Task: estimate the DFT-r2SCAN result for V$_2$FePd$_6$ [Fmmm, no. 69].
Answer: V 3d PDOS per atom integrated over occupied states 3.7, V 3d-band center vs. E$_F$ (occupied states) -1.88 eV, Fe 3d PDOS per atom integrated over occupied states 6.5, Fe 3d-band center vs. E$_F$ (occupied states) -3.49 eV, Pd 4d PDOS per atom integrated over occupied states 9.3 and Pd 4d-band center vs. E$_F$ (occupied states) -3.17 eV

Q: What does DFT-r2SCAN give for CuMg$_{14}$ZnO$_{16}$ [Pmmm, no. 47]?
A: The hole effective mass along the a axis is 2.0 m₀ and the m$_h$* along c is 8.0 m₀.

Q: What does r2SCAN+rVV10 give for Tl$_2$Np$_2$HfS$_6$ [C2/m, no. 12]?
A: The magnetic moment is 0.00 μB/atom.

Task: estimate the DFT-r2SCAN result for Sr$_2$Ni$_3$ZnAs$_4$ [P$\bar{4}$m2, no. 115].
Answer: λ at the reflectance dip 570 nm and reflectivity at the dip 28 %

Q: What does DFT-r2SCAN give for Heusler Rh$_2$MnAl?
A: The plasma energy ħω_p is 4.15 eV, the √⟨v_F²⟩ is 4.40 ×10⁵ m/s and the bulk resistivity × electron mean free path is 13.5 ×10⁻¹⁶ Ω m².

Task: estimate the DFT-r2SCAN result for La$_6$Mg$_5$Ga [Cmmm, no. 65].
Answer: mean atoms-in-molecules (AIM) basin volume for La 31.2 Å³, mean atoms-in-molecules (AIM) basin volume for Mg 28.9 Å³ and mean atoms-in-molecules (AIM) basin volume for Ga 35.1 Å³

Task: estimate the r2SCAN+rVV10 result for Rb8Pt3O8 [C2/m].
Answer: mean atoms-in-molecules (AIM) basin volume for Rb 26.8 Å³, mean atoms-in-molecules (AIM) basin volume for Pt 29.0 Å³ and mean atoms-in-molecules (AIM) basin volume for O 17.4 Å³

Q: What does DFT-r2SCAN give for Ca$_2$Pd$_3$Ga$_2$ [C2/m, no. 12]?
A: The mean atoms-in-molecules (AIM) basin volume for Ca is 14.0 Å³, the mean atoms-in-molecules (AIM) basin volume for Pd is 23.7 Å³ and the mean atoms-in-molecules (AIM) basin volume for Ga is 18.7 Å³.

Q: What does DFT-r2SCAN give for Ti6PdPt [Pm-3]?
A: The L* is 83, the a* is -2, the CIE 1976 b* coordinate is 13 and the CIE 1976 a,b chroma is 13.

Task: estimate the DFT-r2SCAN result for ScCrAl$_5$ [P4/mmm, no. 123].
Answer: formation enthalpy -0.26 eV per atom

Task: estimate the DFT-r2SCAN result for Sc3CuN [Imma].
Answer: formation enthalpy -1.00 eV per atom

Q: What does DFT-r2SCAN give for WMoNiRu [Pmmm, no. 47]?
A: The magnitude of e²qQ/h at the Ru site is 31.6 MHz and the highest-frequency Ru NQR line is 9.49 MHz.